Simulation summary

| compound | case | method | remark | result |
|---|---|---|---|---|
| methylated a-SiO$_{2}$ slab modeling SiOCH, bearing 2.8 Si-CH$_{3}$ groups and 1.4 OH groups per nm² | reaction O-H* + AlH3(NMe3) → O-AlH2(NMe3)* + H2 (AlH3(NMe3) = trihydrido(trimethylamine)aluminium) at a full inhibitor layer of (dimethylamino)trimethylsilane (bound by SiMe3(NMe2) + H* → SiC3H9* + C2H7N; 0.7 per nm²), 1.45 nm² surface unit cell, gas-phase pressure of 10 Pa | transition-state theory on HSE06-D3(BJ)//r²SCAN+rVV10 | not checked against measurements; one patch of a glass that a learned potential made; the slab may have a lower form; with estimated vibrations | base-10 logarithm of the per-site net rate in s⁻¹ at 150 °C, assuming no competing reactions -11.5; base-10 logarithm of the per-site net rate in s⁻¹ at 250 °C, assuming no competing reactions -9.4; base-10 logarithm of the per-site net rate in s⁻¹ at 350 °C, assuming no competing reactions -8.0 |
| clean ruthenium (0001) surface | reaction C8H10N* + H2 → PhNMe2 + H* at a full inhibitor layer of N,N-dimethylaniline (bound by PhNMe2 → C8H10N* + ½ H2; 1.9 per nm²), 1.57 nm² surface unit cell, gas-phase pressure of 10 Pa | transition-state theory on optB88-vdW//r²SCAN+rVV10 | r2SCAN+rVV10 missed its lab check on layers' densities and losses; a lower path may exist; the loss may only thin the layer; the saddle may be that of another motion | base-10 logarithm of the per-site net rate in s⁻¹ at 150 °C, assuming no competing reactions -7.3; base-10 logarithm of the per-site net rate in s⁻¹ at 250 °C, assuming no competing reactions -4.0; base-10 logarithm of the per-site net rate in s⁻¹ at 350 °C, assuming no competing reactions -1.9; base-10 logarithm of the per-site net rate in s⁻¹ at 450 °C, assuming no competing reactions -0.6 |